orthorhombic InI (indium(I) iodide) (space group No. 63) / r2SCAN / net magnetic moment μ 0.00 μ_B/atom
NiAg7O2 (space group R-3m) / r2SCAN / net magnetic moment μ 0.08 μ_B/atom